Calculated properties

[r2SCAN+U+rVV10] PbCd2MnCl8 (P2/m): CBM effective mass = 0.73 m_e
[r2SCAN+rVV10] C15H17ClN2 (P-1): CBM effective mass = 12.00 m_e
[DFT (r2SCAN)] monoclinic Sr6Sc2Al4O15 (C2, No. 5): CBM effective mass = 0.56 m_e
[DFT (r2SCAN)] orthorhombic CsDy2CuS4 (Cmcm, No. 63): CBM effective mass = 0.62 m_e
[r2SCAN+rVV10] rhombohedral Li2CdSnBr6 (R3, No. 146): CBM effective mass = 1.10 m_e
[r2SCAN+rVV10] monoclinic TeAt3 (C2/m, No. 12): CBM effective mass = 0.56 m_e
[r2SCAN+U] trigonal Rb3HgNi2F9 (P-3m1, No. 164): CBM effective mass = 0.73 m_e
[DFT (r2SCAN)] rhombohedral K2TlGa3F12 (R-3m, No. 166): CBM effective mass = 1.40 m_e
[r2SCAN+U] monoclinic KMoP2O7 (P2_1/c, No. 14): CBM effective mass = 25.00 m_e
[r2SCAN+U+rVV10] cubic Cs2HgCoCl6 (Fm-3m, No. 225): CBM effective mass = 0.28 m_e
[r2SCAN+rVV10] monoclinic (C3H6O)(Br2) (C2/c, No. 15): CBM effective mass = 2.10 m_e
[DFT (r2SCAN)] monoclinic AgMgGe2O6 (C2/c, No. 15): CBM effective mass = 12.00 m_e
[r2SCAN+rVV10] monoclinic C7H11Cl4N2Sb (C2/c, No. 15): CBM effective mass = 6.90 m_e
[r2SCAN+rVV10] triclinic KScGe2Cl8 (P-1, No. 2): CBM effective mass = 2.80 m_e
[DFT (r2SCAN)] monoclinic CsRb2KSb2O5 (Cm, No. 8): CBM effective mass = 1.50 m_e
[r2SCAN+rVV10] triclinic LiSc2I6 (P-1, No. 2): CBM effective mass = 1.70 m_e
[r2SCAN+rVV10] trigonal RbTlClF (P3m1, No. 156): CBM effective mass = 1.00 m_e
[DFT (r2SCAN)] trigonal BaRhTaO6 (P312, No. 149): CBM effective mass = 9.90 m_e
[DFT (r2SCAN)] monoclinic Cs2HfW3O12 (C2, No. 5): CBM effective mass = 3.60 m_e
[r2SCAN+rVV10] trigonal In2HfF6 (P-3m1, No. 164): CBM effective mass = 0.63 m_e
[r2SCAN+rVV10] monoclinic Bi2MoO4(TeO3)2 (C2/c, No. 15): CBM effective mass = 1.80 m_e
[r2SCAN+U] Bi3WO7 (C2): CBM effective mass = 2.40 m_e
[r2SCAN+rVV10] rhombohedral As2Se2S (R3m, No. 160): CBM effective mass = 0.21 m_e
[r2SCAN+U] orthorhombic Tl2InMoF6 (Pmmn, No. 59): CBM effective mass = 0.75 m_e
[DFT (r2SCAN)] rhombohedral Y6OsO12 (R-3, No. 148): CBM effective mass = 6.70 m_e
[DFT (r2SCAN)] orthorhombic BaRh2Ge4S6 (Pbca, No. 61): CBM effective mass = 0.70 m_e
[DFT (r2SCAN)] orthorhombic Rb5(HF2)F4·2H2O (Pccn, No. 56): CBM effective mass = 0.52 m_e
[DFT (r2SCAN)] orthorhombic SrLaAl3O7 (Cmm2, No. 35): CBM effective mass = 0.52 m_e
[r2SCAN+rVV10] triclinic C17H15IO2S (P-1, No. 2): CBM effective mass = 7.30 m_e
[r2SCAN+U+rVV10] TiOSCl6 (P-1): CBM effective mass = 6.70 m_e
[r2SCAN+U+rVV10] monoclinic LiTlFe2Cl8 (C2/m, No. 12): CBM effective mass = 43.00 m_e
[r2SCAN+U] TlFeMo2O8 (Pnma): CBM effective mass = 21.00 m_e